Computed values

We ran DFT (r2SCAN) on B at the Σ11 (332)[1-10] symmetric tilt grain boundary in bcc W (most stable interstitial site, one solute atom per 0.94 nm²) (remark: this method missed its lab check) and found that its segregation energy from an interstitial site in bulk W (negative if bound) is -2.97 eV.